Compound; Case; Functional; Remark; Result
clean (110) surface of molybdenum; "C atom (bonded to H and 2 C, and to Mo of the surface; C-C 1.43 to 1.46 Å, C-surface Mo 2.21 Å; one of 3 alike) of intact adsorbed benzene, adsorbate coverage of 0.89 per nm²"; r²SCAN on r²SCAN+rVV10 geometries; -; "Bader effective charge of carbon in the ground state -0.15 e; Q_Bader of C (final state, incl. core-hole charge) -1.29 e; ΔN_Bader of the adsorbate (core-hole state minus ground state, overestimates charge transfer) 0.86"
the gas-phase reaction Hf(NMe2)4(PH3) → Hf(NMe2)4 + PH3; -; r²SCAN-D4//PBE0-D3(BJ); not checked against measurements; enthalpy of bond dissociation at 298 K 17.6 kJ/mol
zinc-blende indium(III) phosphide; In-vacancy-assisted migration of In-site Al, path: the lowest for long-range travel, charge -3; r2SCAN; -; migration barrier Em 2.17 eV
gas-phase dissociative ionization e⁻ + SnMe3Ph → SnMe2Ph⁺ + CH3 + 2 e⁻; -; B2GP-PLYP-D3(BJ)//ωB97X-D3(BJ); not checked against measurements; 0 K thermochemical threshold energy 8.95 eV
gaseous MoClI3; -; ωB97X-D3(BJ); -; electric dipole moment 0.52 D
Pca2₁ ZrO2 with 6.25% Sc on cation sites, compensated by vacancies on 1.56% of O sites; biaxially strained (+2%) (111) film, single Zr30Sc2O63 SQS, coherent polarization reversal, O-crossing path through Pbcm (cation planes traversed); r²SCAN+rVV10; -; "mean displacement of the anion sublattice relative to the cation sublattice 0.768 Å; effective charge of an anion over its travel -2.01 e"
reaction [PbCl2(H2O)](aq) ⇌ [PbCl2(OH)]⁻(aq) + H⁺(aq); -; LC-ωPBE-D3(BJ)/SMD//B3LYP-D4 with no outer waters and a literature proton hydration energy; "the same calculation in ωB97M-V/SMD missed its lab check; the method's mean absolute error on like measurements is 4.1 log units"; pK_a at 25 °C 10.9
the gas-phase ion-pair formation e⁻ + SbClBr → SbBr⁺ + Cl⁻ + e⁻; -; ωB97M-V//ωB97X-D3(BJ); not checked against measurements; 0 K thermochemical threshold energy 7.82 eV